{"formula": "Ca4Zn4As3PH4", "sg": "Cm", "xc": "LDA", "remark": "doubtful: it includes the strain energy of another functional's geometry", "E_mix (ref. CaZnPH and CaZnAsH, both P63mc) [meV atom⁻¹]": 1.770}